Q: What does r²SCAN give for one H trapped in an O vacancy in amorphous InGaZnO4 (Ga–H–Zn bridge in charge state +1, Ga–H 1.63 Å, H–Zn 1.85 Å, min. H···O separation 2.71 Å) (remark: a learned potential made the glass; this method's wavenumbers just missed their lab check)?
A: The frequency of the highest harmonic H mode is 1588 1/cm and the Q_B(H) is -0.44 e.

Task: estimate the HSE06 result for fluorine in an interstitial position (F_i) in low quartz (silica) (charge-state-specific ground-state geometry) (remark: the supercell may bias an open shell's anisotropy; not checked against measurements).
Answer: ε(0/-1) − E_VBM at ΔV/V = -1.5% (hydrostatic) 2.068 eV, ε(0/-1) − E_VBM at ΔV/V = +1.5% (hydrostatic) 2.049 eV, Fermi level above E_V at which the stable charge state changes between 0 and -1, with +2% biaxial strain in the (001) plane 2.017 eV, ε(0/-1) − E_VBM for the lowest-energy orientation under [100] uniaxial stress at -1% strain 2.060 eV and ε(0/-1) − E_VBM for the lowest-energy orientation under [100] uniaxial stress at +1% strain 2.029 eV